Computed values

Compound, Theory, Remark, Result
Hf (0001) deposited on HgCdTe₂ (001) [zincblende (100)], r²SCAN+rVV10, this method failed a lab check: work of separation, W_sep 2.12 J/m²
Y (0001) contact to 1L MoSe₂, r²SCAN+rVV10, -, unrelaxed W_sep 1.983 J/m²; equilibrium interlayer distance deq 2.392 Å; work function Φ of the contact 3.336 eV; sheet-induced vacuum level shift 1.202 eV
GeS (100) on RbCaF₃ (100), r²SCAN+rVV10 with HSE06 band edges, -, VBO (film − the substrate) 3.46 eV; CBO (film − the substrate) -3.57 eV
Pd₅B₂ (111̄) deposited on LaN (100), r²SCAN+rVV10, -, shortest interatomic distance across the interface 2.10 Å; potential step due to the interface dipole 2.09 eV
GaN/Ga₀.₂₅Al₀.₇₅N heterojunction on a (0001) GaN substrate, HSE06 + SOC, this method failed a lab check: barrier for holes, VBO (first layer − the second layer) 0.426 eV
BaHfN₂ (001) on RuSe₂ (100), r²SCAN+rVV10 with HSE06 band edges, -, VBO (film − the substrate) 1.08 eV; CBO (film − the substrate) 2.00 eV
Tc₃La gate electrode on a-ZrO₂, r²SCAN with HSE06 band edges, a learned potential made the glass; doubtful, EF − Ev at the interface 4.33 eV
Pn-3m Cu2O(111) on Fd-3m Si(111), r²SCAN+rVV10 with HSE06 band edges, -, VBO (film − the substrate) -0.57 eV; CBO (film − the substrate) 0.27 eV
NbB₂/CdZnTe₂ (001) interface, DFT-r2SCAN, -, specific interfacial energy 1.07 J/m²
a-Ti₀.₉Nb₀.₁O₂.₀₅/GaN gate stack, r²SCAN with hybrid band edges, a learned potential made the glass; this method failed a lab check: barrier for electrons, conduction-edge offset (insulator minus the semiconductor) 0.612 eV
IrZr gate electrode on a-SiO₂, r²SCAN with HSE06 band edges, a learned potential made the glass; doubtful, EF − Ev at the interface 5.651 eV
CoGa (110) deposited on Ti₂O (011̄1), r²SCAN+rVV10, -, W_sep 3.26 J/m²; shortest interatomic distance across the interface 2.30 Å; contact potential difference Φ(film) − Φ(substrate) 1.41 eV
Ca₂In/InAlAs₂ (001) interface, r²SCAN with HSE06 band edges, this method failed its lab check, Ec − EF at the interface 0.09 eV; EF − Ev at the interface 1.27 eV
Pb₂ZrTiO₆ (110) [perovskite (100)] deposited on PdSe₂ (001), r²SCAN+rVV10, -, W_sep 0.63 J/m²; shortest interatomic distance across the interface 2.84 Å; potential step due to the interface dipole 0.15 eV
Cu₂CdGeTe₄ (001) on HfPdSn (100), r²SCAN+rVV10 with HSE06 band edges, -, VBO (film − the substrate) -0.08 eV; CBO (film − the substrate) -0.14 eV
a-Hf₀.₇Si₀.₃O₁.₇₁N₀.₁₉/4H-SiC gate stack, r²SCAN with hybrid band edges, a learned potential made the glass; this method failed a lab check: barrier for electrons, conduction-edge offset (insulator minus the semiconductor) 1.218 eV